First-principles data

crystal, space group, system, functional, remark, result
α-Al2O3, R-3c, "Cl on O's site next to a vacancy of O, in the lowest form on its migration path", r2SCAN, a rival form or path lies close; the pair may not be bound; not checked against measurements, "lowest principal value of the elastic dipole (positive if it expands the crystal) (charge +3, Fermi level at the valence band top) 12.3 eV; middle principal value of the elastic dipole (positive if it expands the crystal) (charge +3, Fermi level at the valence band top) 18.8 eV; highest principal value of the elastic dipole (positive if it expands the crystal) (charge +3, Fermi level at the valence band top) 52.6 eV"
YAG (Y3Al5O12), Ia-3d, Mg on Y's site, HSE06, a charge may not be stable; a further charge may be stable; not checked against measurements, highest stable charge 3 e
gas-phase dissociative electron attachment e⁻ + Ge(O)Me → GeMe + O⁻, -, -, CCSD(T)//ωB97X-D3(BJ), not checked against measurements, thermochemical threshold energy at 0 K 3.30 eV
CTa, "Fm-3m, cubic", "randomly distributed substitutional Mo on Ta sites, 6% of Ta sites, equivalent to 2.9 per 100 total lattice sites", PBEsol, -, typical distance from Mo to the nearest Mo 4.77 Å; typical distance from Mo to the nearest Ta 3.07 Å; typical distance from Mo to the nearest C 2.20 Å; typical distance from Ta to the nearest Ta 3.11 Å; typical distance from Ta to the nearest C 2.20 Å; typical distance from C to the nearest C 3.12 Å
(111)-oriented diamond with hydrogen termination (one H per topmost C), -, "band of the C-H stretch of CH bonded to three C (mixed with the motion of the slab's own bonds; 16 modes per cell), in-plane cell area of 0.9 nm²", r²SCAN+rVV10, not checked against measurements, "infrared intensity (per cell, field normal to the surface) 260 km/mol"
H-covered 4H-SiC(000-1), -, "neutral Sn atom on Si's site, 0.98 nm² cell", r²SCAN+rVV10, "its k-points omit Γ, so the gap may be too wide", "highest occupied level of the slab (with Sn in the sixth atomic layer, relative to vacuum) -4.11 eV; lowest unoccupied level of the slab (with Sn in the sixth atomic layer, relative to vacuum) -0.98 eV"
the gas-phase dissociation FeCpCl(CO)2⁺ → FeCp(CO)2⁺ + Cl, -, -, ωB97M-V//ωB97X-D3(BJ), not checked against measurements, dissociation energy at 0 K 2.29 eV
the gas-phase ligand exchange WO2Cl2 + AlI3 → WO2ClI + AlClI2, -, -, ωB97X-D3(BJ), -, W-I distance (new bond in the first product) 2.58 Å; W-I Mayer bond order (new bond in the first product) 1.13; Hirshfeld charge on the W in the first product 0.70 e
bare Mo(110) surface, -, "reaction MoO2Cl2 → MoO2Cl* + Cl* at a full inhibitor layer of phenol (bound by phenol → C6H5O* + ½ H2; 2.6 per nm²), A = 1.54 nm² per cell", rev-vdW-DF2//r²SCAN+rVV10, not checked against measurements, reaction energy (from the separated reactants to the adsorbed products) -0.15 eV
alpha-quartz O2Si, "P3221, trigonal", "O(i)-O(i) pair, charge -2, C1 symmetry, atom: the other of the defect's two O, with 1 O and 1 Si as neighbours", r2SCAN, further local modes may be missing, "on-site force constant (stiffest axis, with all other atoms held) 29.9 eV/Å²; on-site force constant (middle axis, with all other atoms held) 21.9 eV/Å²; on-site force constant (softest axis, with all other atoms held) 8.61 eV/Å²"
reaction of [Fe(H2O)6]³⁺ with NH3 in water to yield [Fe(NH3)(H2O)5]³⁺ and H2O, -, -, ωB97M-V/SMD//B3LYP-D4 with no outer waters, this method missed its lab check; the method's mean absolute error on like measurements is 8.1 log units, log10 of the binding constant at 25 °C 7.2; standard Gibbs energy of reaction at 25 °C -41.0 kJ/mol
clean (110) surface of RuAl, -, "surface Ru atom (bonded to 6 Al and 4 Ru, and to I of the adsorbate; 0.1 Å above the adsorbate-free surface's top heavy atom; one of 6 alike) beside intact adsorbed HfI4, areal coverage of 1.00 per square nanometer", RPBE ΔSCF on r²SCAN+rVV10 geometries, "its lab check passed, but had no case like this; partly dissociated, with a bond stretched by over 18%; its calibration, in a metal, may not carry over", "core-level Ru 3d5/2 binding energy (from the Fermi level, calibrated to one measured line) 278.60 eV"
RhCl(CO) adsorbed on Rh(111) precovered with 6.0 CO per nm², -, 1.01 nm² cell, optB88-vdW//rev-vdW-DF2, the same calculation in rev-vdW-DF2 missed its lab check on clean surfaces, "formation energy (against Rh(s), CH4(g), H2O(g), HCl(g) and H2(g)) 0.50 eV; change in adsorption energy from the clean surface (positive if weaker) 0.25 eV"
bare AlN(10-10), -, "recoil ejection of N from the surface, kick along the outward normal to the N atom, which has 3 N-Al bonds to the surface and is outermost, 0.93 nm² cell at 0 K", PBEsol on r²SCAN geometries, not checked against measurements, frozen-atom removal energy (to take neutral N far away with every atom frozen) 9.28 eV
gaseous IrMeF2, -, name: difluoro(methyl)iridium, r²SCAN-D4//ωB97X-D3(BJ), "the singlet is spin-contaminated, so the true gap is probably about twice this", electronic energy of the singlet relative to the triplet 0.34 eV
"HCOOH adsorbed on H-terminated Si(111), with one H on each top Si atom", -, "not dissociated, surface concentration 0.87E14 cm-2", r²SCAN+rVV10, -, shortest nonbonded distance from adsorbate O to surface H 2.71 Å; largest change in C-O bond length on adsorption -0.005 Å; largest change in O-H bond length on adsorption 0.002 Å; largest change in C-H bond length on adsorption 0.000 Å